When one H2S molecule on free-standing monolayer h-BN with a triangular nine-atom hole (six B and three N) whose 9 rim atoms each carry one H (at the transition state for passing through) is calculated with r²SCAN+rVV10, the harmonic vibrational wavenumber ν̃ of the guest, 7th highest mode, host atoms frozen is 129 cm-1.
When one H2 molecule on free-standing pristine monolayer InSe (at the transition state for passing through) is calculated with r²SCAN+rVV10, the guest harmonic frequency ω (highest mode, sheet held rigid) is 4345 cm-1, the wavenumber of the guest's 2nd highest vibration in the harmonic approximation (sheet immobilised) is 906 cm-1, the harmonic wavenumber ν̃ of the 3rd highest guest mode (rigid sheet) is 904 cm-1, the harmonic vibrational wavenumber ν̃ of the guest, 4th highest mode, host atoms frozen is 289 cm-1, the harmonic vibrational wavenumber ν̃ of the guest, 5th highest mode, host atoms frozen is 280 cm-1 and the frozen-sheet imaginary wave number ν̃‡ along the reaction coordinate is 478 cm-1.
When one Cl atom on free-standing graphene with a six-atom hole (one ring) whose 6 rim atoms are replaced by N (at the transition state for passing through) is calculated with r²SCAN+rVV10, the guest harmonic frequency ω (highest mode, sheet held rigid) is 164 cm-1 and the wavenumber of the guest's 2nd highest vibration in the harmonic approximation (sheet immobilised) is 115 cm-1.
We ran r²SCAN+rVV10 on NH3/SiO2 (single molecule on a pristine free-standing hexagonal bilayer) (at the transition state for passing through) and found that its harmonic vibrational wavenumber ν̃ of the guest, 7th highest mode, host atoms frozen is 513 cm-1, its harmonic vibrational wavenumber ν̃ of the guest, 8th highest mode, host atoms frozen is 361 cm-1, its harmonic vibrational wavenumber ν̃ of the guest, 9th highest mode, host atoms frozen is 284 cm-1, its harmonic vibrational wavenumber ν̃ of the guest, 10th highest mode, host atoms frozen is 208 cm-1 and its frozen-sheet imaginary wave number ν̃‡ along the reaction coordinate is 175 cm-1.
We ran r²SCAN+rVV10 on one Ne atom on free-standing monolayer h-BN with a divacancy (at the transition state for passing through) (remark: bonds of the sheet break open) and found that its guest harmonic frequency ω (highest mode, sheet held rigid) is 270 cm-1, its wavenumber of the guest's 2nd highest vibration in the harmonic approximation (sheet immobilised) is 254 cm-1 and its frozen-sheet imaginary wave number ν̃‡ along the reaction coordinate is 114 cm-1.
When one Ar atom on free-standing graphene with a six-atom hole (one ring) whose 6 rim atoms each carry one H (at the transition state for passing through) is calculated with r²SCAN+rVV10, the guest harmonic frequency ω (highest mode, sheet held rigid) is 267 cm-1, the wavenumber of the guest's 2nd highest vibration in the harmonic approximation (sheet immobilised) is 243 cm-1 and the frozen-sheet imaginary wave number ν̃‡ along the reaction coordinate is 110 cm-1.
When a lone H2S molecule on substrate-free graphene with a C6 ring vacancy whose 6 perimeter carbon sites are occupied by nitrogen (at the transition state for passing through) is calculated with r²SCAN+rVV10 (remark: the molecule can also react with the sheet), the guest harmonic frequency ω (highest mode, sheet held rigid) is 2724 cm-1, the wavenumber of the guest's 2nd highest vibration in the harmonic approximation (sheet immobilised) is 2463 cm-1, the harmonic wavenumber ν̃ of the 3rd highest guest mode (rigid sheet) is 1048 cm-1, the harmonic vibrational wavenumber ν̃ of the guest, 4th highest mode, host atoms frozen is 522 cm-1, the harmonic vibrational wavenumber ν̃ of the guest, 5th highest mode, host atoms frozen is 227 cm-1 and the harmonic vibrational wavenumber ν̃ of the guest, 6th highest mode, host atoms frozen is 208 cm-1.
When one S atom on free-standing monovacancy (V_C) graphene (where it lands) is calculated with r²SCAN+rVV10, the guest harmonic frequency ω (highest mode, sheet held rigid) is 515 cm-1, the wavenumber of the guest's 2nd highest vibration in the harmonic approximation (sheet immobilised) is 515 cm-1 and the harmonic wavenumber ν̃ of the 3rd highest guest mode (rigid sheet) is 418 cm-1.
When one F atom on free-standing graphene with a single C vacancy (at the transition state for passing through) is calculated with r²SCAN+rVV10, the guest harmonic frequency ω (highest mode, sheet held rigid) is 540 cm-1, the wavenumber of the guest's 2nd highest vibration in the harmonic approximation (sheet immobilised) is 453 cm-1 and the harmonic wavenumber of the guest with the sheet held still (3rd highest mode, negative if imaginary) is -139 cm-1.
When a single Ne atom on freestanding pristine hexagonal 2L-SiO2 (at the transition state for passing through) is calculated with r²SCAN+rVV10, the guest harmonic frequency ω (highest mode, sheet held rigid) is 227 cm-1 and the wavenumber of the guest's 2nd highest vibration in the harmonic approximation (sheet immobilised) is 195 cm-1.
We ran r²SCAN+rVV10 on one N atom on free-standing pristine monolayer 1H-WS2 (where it lands) and found that its guest harmonic frequency ω (highest mode, sheet held rigid) is 815 cm-1 and its wavenumber of the guest's 2nd highest vibration in the harmonic approximation (sheet immobilised) is 179 cm-1.
We ran r²SCAN+rVV10 on one H atom on defective freestanding ML 1H-WS2 (single S vacancy in the top plane) (where it lands from above) and found that its guest harmonic frequency ω (highest mode, sheet held rigid) is 1226 cm-1, its wavenumber of the guest's 2nd highest vibration in the harmonic approximation (sheet immobilised) is 1114 cm-1 and its harmonic wavenumber ν̃ of the 3rd highest guest mode (rigid sheet) is 271 cm-1.
We ran r²SCAN+rVV10 on one Br atom on free-standing monovacancy (V_C) graphene (at the transition state for passing through) and found that its guest harmonic frequency ω (highest mode, sheet held rigid) is 383 cm-1, its wavenumber of the guest's 2nd highest vibration in the harmonic approximation (sheet immobilised) is 342 cm-1 and its harmonic wavenumber of the guest with the sheet held still (3rd highest mode, negative if imaginary) is -167 cm-1.
When one Kr atom on freestanding O-doped porous graphene (one C₆ ring removed, O substituting for the 6 rim atoms) (at the transition state for passing through) is calculated with r²SCAN+rVV10, the guest harmonic frequency ω (highest mode, sheet held rigid) is 160 cm-1 and the wavenumber of the guest's 2nd highest vibration in the harmonic approximation (sheet immobilised) is 145 cm-1.
When one Ar atom on free-standing pristine monolayer InSe (at the transition state for passing through) is calculated with r²SCAN+rVV10, the guest harmonic frequency ω (highest mode, sheet held rigid) is 299 cm-1, the wavenumber of the guest's 2nd highest vibration in the harmonic approximation (sheet immobilised) is 297 cm-1 and the frozen-sheet imaginary wave number ν̃‡ along the reaction coordinate is 101 cm-1.